- In2PN (P-4m2, no. 115): HSE06 (remark: doubtful: it includes the strain energy of another functional's geometry) energy of mixing from InP and InN in the F-43m structure 165.3 meV/atom